DFT results

Calculations on Zn<sub>4</sub>Pd<sub>3</sub> (R-3m) with r²SCAN yield a volume per atom of 15.2 Å3/atom.

With r²SCAN, we obtain for the 99Ru Mössbauer spectrum of Ga<sub>3</sub>RuNi<sub>4</sub>Y<sub>2</sub> (P-4m2) a Ru isomer shift relative to Ru metal of -0.17 mm/s, an e²qQ for Ru of -0.29 mm/s, a zz component of the Ru electric-field-gradient tensor in its principal axis system of -3.69 ×10²¹ V/m² and a η of the EFG at Ru of 0.00.

With r2SCAN+rVV10, we obtain for SnLaRbS<sub>4</sub> (P2<sub>1</sub>/m) a m<sub>e</sub>* of 0.90 mₑ.

Calculations on Rb$_2$KHg$_2$Cl$_7$ (#139) with r2SCAN+rVV10 yield an E(VB) − E(VB−1) of 0.00 eV.

Calculations on InAu<sub>4</sub>Ca<sub>2</sub>Ge<sub>3</sub> (P-4m2) with r²SCAN yield a distance between the nearest gold and germanium atoms of 2.47 angstrom, a distance between the nearest gold and indium atoms of 2.74 angstrom and a distance between the nearest calcium and germanium atoms of 3.28 angstrom.

Calculations on AuCoSe<sub>2</sub> (R-3m) with r²SCAN yield a ⟨V<sub>Bader</sub>⟩(Co) of 10.2 Å^3, a ⟨V<sub>Bader</sub>⟩(Au) of 26.6 Å^3 and a ⟨V<sub>Bader</sub>⟩(Se) of 21.0 Å^3.

With r2SCAN+U, we obtain for TiCr<sub>5</sub>La<sub>5</sub>BaO<sub>18</sub> (P3) a convex hull distance ΔE<sub>hull</sub> of 10 meV/atom and a ρ<sub>calc</sub> of 6.63 g/cm3.

With HSE, we obtain for MnZrTiSe4 (Cm) a calculated energy gap of 0.00 eV.

With r2SCAN+rVV10, we obtain for C<sub>2</sub>H<sub>7</sub>IN<sub>6</sub> (Pna2<sub>1</sub>) a number of electrons in occupied 2p states per C atom of 2.4, an occupied C 2p band center relative to the valence band maximum of -6.11 eV, a number of electrons in occupied 1s states per H atom of 0.5, an occupied H 1s band center relative to the valence band maximum of -6.89 eV, a number of electrons in occupied 2p states per N atom of 3.1 and an occupied N 2p band center relative to the valence band maximum of -5.72 eV.

Calculations on Nb3Ru2Au (P4/mmm) with r²SCAN yield a reflectivity (450 nm) of 58 %, a reflectivity (550 nm) of 58 %, a reflectivity (633 nm) of 61 % and a reflectivity (650 nm) of 61 %.

With r2SCAN shifted to the HSE06 gap, we obtain for MgSnGe2O6 (C2/c) a lowest photon energy with direct absorption coefficient α<sub>dir</sub> ≥ 1 μm⁻¹ of 3.22 eV, a calculated absorption edge offset above E<sub>g</sub> of 0.17 eV, a lowest photon energy with direct absorption coefficient α<sub>dir</sub> ≥ 10 μm⁻¹ of 3.81 eV, a direct absorption coefficient at 589 nm of 0.00 per μm and a limiting efficiency of a 0.5-micrometre-thick solar cell based on the direct absorption spectrum of 2.5 %.

Calculations on ZnCuMg (Imma) with r²SCAN yield a calculated energy gap of 0.00 eV.

Calculations on Sn<sub>3</sub>AlBa (I4mm) with r²SCAN yield an ω<sub>p</sub> of 5.53 eV, a v<sub>F</sub>,rms of 10.1 ×10⁵ m/s, a ρλ of 17.7 ×10⁻¹⁶ Ω m², a plasma frequency along the direction where it is lowest of 1.55 eV, a maximum plasma frequency of 6.69 eV and a ρ<sub>0λ</sub> along the best axis of 12.3 ×10⁻¹⁶ Ω m².

With r²SCAN, we obtain for TiZr<sub>4</sub>Hf<sub>3</sub>N<sub>8</sub> (R-3m) an E<sub>f</sub> of -1.91 eV atom⁻¹.

With r²SCAN, we obtain for FeCo4 (I4/m) an orbital-resolved DOS at E<sub>F</sub> for Fe 3d (eV⁻¹ per Fe atom) of 0.38 and an orbital-resolved DOS at E<sub>F</sub> for Co 3d (eV⁻¹ per Co atom) of 0.69.

With r²SCAN, we obtain for PuCrTl<sub>2</sub>S<sub>4</sub> (P2/m) a volume per atom of 24.1 Å3/atom.

With r²SCAN, we obtain for Mg2AgAl2 (C2/m) a bulk modulus of 64 GPa.

Calculations on Cu<sub>2</sub>Rh<sub>2</sub>La<sub>3</sub>Ge<sub>4</sub> (Immm) with r²SCAN yield an absorption cross section per unit volume of a small sphere in water from 400 to 700 nm of 17 μm²/μm³ and an absorption cross section per unit volume of a small sphere in water from 700 to 1350 nm of 6.3 μm²/μm³.

With r²SCAN, we obtain for MoSc (Imma) an ε<sub>2</sub> at 0.5 eV excluding the intraband (Drude) term of 34, an ε<sub>2</sub> at 0.75 eV excluding the intraband (Drude) term of 26, an ε<sub>2</sub> at 1 eV excluding the intraband (Drude) term of 28, an ε<sub>2</sub> at 1.25 eV excluding the intraband (Drude) term of 27, an ε<sub>2</sub> at 1.5 eV excluding the intraband (Drude) term of 26 and an ε<sub>2</sub> at 2 eV excluding the intraband (Drude) term of 24.

Calculations on Mg<sub>2</sub>Ca<sub>10</sub>Sr (Fmmm) with r²SCAN yield a ρλ along the worst axis of 24.2 ×10⁻¹⁶ Ω m² and a degree of transport spin polarisation of -5 %.

Calculations on NiBa<sub>2</sub>H<sub>4</sub> (C2/c) with r2SCAN + SOC yield a spin splitting ΔE<sub>VB</sub> of 0.00 meV, a valence-band spin-splitting constant of 0.00 eV Å, a conduction-band spin splitting of 0.00 meV and a spin-splitting strength α in the conduction band of 0.00 eV Å.

With r²SCAN, we obtain for 12R-AlNaCs<sub>2</sub>F<sub>6</sub> an elastic modulus c<sub>11</sub> of 70.6 GPa, an elastic modulus c<sub>12</sub> of 28.2 GPa, an elastic modulus c<sub>13</sub> of 24.8 GPa, an elastic modulus c<sub>33</sub> of 75.2 GPa, an elastic modulus c<sub>44</sub> of 19.7 GPa and an elastic modulus c<sub>14</sub> of -2.4 GPa.

Calculations on Al<sub>3</sub>Ni<sub>2</sub>Y<sub>5</sub> (Cmcm) with r²SCAN yield a density of electronic states at ε<sub>F</sub> of 0.74 per eV per atom.

With r²SCAN, we obtain for AlNi<sub>4</sub>Zr<sub>2</sub>Sb (P-3m1) a ρλ along the worst axis of 34.3 ×10⁻¹⁶ Ω m².